DFT (PBEsol) run on HgCuO in No. 11 finished: V/N = 16.5 Å3/atom